Simulation summary

We ran r2SCAN+rVV10 on intragranular diffusion of Mg in bulk Cu (remark: the same calculation in r2SCAN missed its lab check) and found that its activation energy for diffusion (including any defect formation energy) is 1.91 eV.
When lateral B transport along the coincidence interface of the (111) face of Ir with the Si-terminated (111) face of 3C-SiC (periodic interface cell with 4:3 surface cells, 30° between the lattices, SiC strain 1.9% × 1.9%) is calculated with DFT (PBEsol) (remark: the same calculation in r2SCAN missed its lab check; an idealized interface), the E$_{a}$ along [$\bar{1}$01], with any defect formation energy included is 2.47 eV, the E$_{a}$ along [1$\bar{2}$1], with any defect formation energy included is 2.47 eV, the minimum activation energy over directions, referenced to bulk diffusion is -0.03 eV and the Q$_{gb}$ − Q$_{v}$ + E$_{seg}$ (minimum over directions, E$_{seg}$ < 0 for segregation) is -1.31 eV.